1. LaF3 (P63cm, No. 185): r2SCAN meta-GGA NLO coefficient d_powder 0.05 pm/V, largest second-harmonic generation d coefficient for all-parallel polarisations 0.05 pm/V, Miller's delta 0.009 pm/V
2. Cs3As5O9 (P31m, No. 157): r2SCAN meta-GGA NLO coefficient d_powder 1.19 pm/V, largest second-harmonic generation d coefficient for all-parallel polarisations 1.64 pm/V, Miller's delta 0.172 pm/V